With r2SCAN, we obtain for ZrN (Fm3̄m, #225) (in tension along [111], other stresses relaxed) (remark: past the first instability in r2SCAN) a Zr-N bond length (most elongated bond of this type) under a tensile strain of 50% of 2.665 Å.